Within r2SCANh, Ge2SSe3 (Cm) is found to have a computed band gap of 2.0 eV.

Within PET-OMat-S (machine-learned potential), Zn2VO4 (Fd-3m) is found to have a highest zone-centre vibration of the computed cell of 712.4 cm⁻¹.